Simulation summary

Compound  Symmetry  Case  Functional  Remark  Result
intermetallic ScNiSn  F-43m, No. 216  -  vdW-DF-cx  -  electronic density of states near the Fermi level (within about 0.2 eV) 1.070 states/eV per atom; mean Fermi velocity ⟨v_F⟩ 2.831 10⁵ m/s
rubidium potassium phosphide (RbK2P)  Fm-3m, No. 225  (110) facet, 11.2 Å thin film  MS1  -  electron affinity χ 1.79 eV
intermetallic Ni3Pd2Ag3  C2, No. 5  -  MACE-MPA-0 (machine-learned potential)  -  bulk modulus B 122 GPa
ordered W0.5Mo0.5SiC2  P3m1, No. 156  (11-20) facet, 6.2 Å thin film  r2SCAN meta-GGA  -  surface energy σ 2.15 J m⁻²
ordered Ga0.75Al0.25As0.5Sb0.5  Cm, No. 8  (010) facet, 10.5 Å thin film  BEEF-vdW  doubtful: it includes the strain energy of another functional's geometry  surface energy σ 0.51 J m⁻²
potassium palladium arsenide (K4PdAs2)  R-3m, No. 166  (0001) facet, 9.2 Å thin film  HSE06 hybrid DFT  -  electron work function 2.46 eV
zirconium tantalum sulfide (Zr4TaS10)  C2/m, No. 12  -  HSE06+D3(BJ)  -  computed band-gap energy 0.00 eV
W4SiSe7  P-6m2, No. 187  near configuration  HSE06 hybrid DFT  doubtful: it includes the strain energy of another functional's geometry  pair association energy (negative favors association) -0.748 eV